DFT results

We ran DFT-r2SCAN on V_O near the SiO2/polar-face 4H-SiC interface (model 3) (0.6 Å into the amorphous SiO2 from interface 2, the C face, (000-1), of 4H-SiC against SiO2, total charge 0, reaction: Si-C + HF → Si-F + H-C) (remark: one path at one site in one model; may include a change elsewhere in the stack; not checked against measurements) and found that its energy of the initial state relative to the neutral site alone and HF in the gas is -0.12 eV, its energy of the transition state relative to the neutral site alone and HF in the gas is 2.38 eV and its energy of the final state relative to the neutral site alone and HF in the gas is -0.96 eV.
We ran DFT-HSE06 on an O vacancy near the interface of Si4O5N2 on Si(001) (1.9 Å into the amorphous Si4O5N2 from interface 1, total charge 0, reaction: Si-Si + HF → Si-F + H-Si) (remark: one path at one site in one model; not checked against measurements) and found that its energy of the initial state relative to the neutral site alone and HF in the gas is 0.52 eV, its energy of the transition state relative to the neutral site alone and HF in the gas is 1.27 eV and its energy of the final state relative to the neutral site alone and HF in the gas is -1.00 eV.
We ran DFT-r2SCAN on a regular Al-O bond near the Al2O3/4H-SiC(0001) interface (1.3 Å into the amorphous Al2O3 from interface 1, the Si face, (0001), of 4H-SiC against Al2O3, total charge 0, reaction: among the atoms of Al-O + HF, a step that breaks O-H and forms O-H) (remark: one path at one site in one model; not checked against measurements) and found that its energy of the initial state relative to the neutral site alone and HF in the gas is -0.92 eV and its energy of the final state relative to the neutral site alone and HF in the gas is -0.53 eV.